{"formula": "Cs2Pb2I3Cl2Br", "sg": "Amm2", "xc": "BEEF-vdW", "harmonic mean of the directional hole effective masses [m_0]": 0.276}